Calculated properties

Compound, Space group, System, Functional, Remark, Result
Zn7MgSe8, No. 216, "Pb_Mg defect, ordered alloy", r2SCAN with HSE06 band edges, such peaks were too low in GaN, PL peak position for radiative electron capture by the +1 charge state 1.08 eV
ZrHfO4, No. 2, "Zn_Hf defect, ordered alloy", r2SCAN with HSE06 band edges + a polaron self-interaction correction, a charge may not be stable; such peaks were too low in GaN, PL peak position for radiative electron capture by the -1 charge state 3.02 eV
inverse spinel SnZn2O4, No. 91, Pd_Sn defect, r2SCAN with HSE06 band edges, such peaks were too low in GaN, PL peak position for radiative electron capture by the +1 charge state 2.09 eV
AlGa3P4, No. 215, "Fe_i defect, ordered alloy", r2SCAN with HSE06 band edges, a lower state may be missing; such peaks were too low in GaN, PL peak position for radiative hole capture by the 0 charge state 1.12 eV